1. PtAg3 (C2/m): PBEsol E_form 0.00 eV/atom
2. zirconium titanium telluride ZrTi2Te6 (P-31m, no. 162): LDA E_form -0.80 eV/atom
3. Ag4Cu3 (I4/mmm): SCAN+rVV10 (remark: doubtful: it includes the strain energy of another functional's geometry) E_form 0.05 eV/atom
4. Li9Mg2CoO3 (P-3m1): r²SCAN E_form -0.72 eV/atom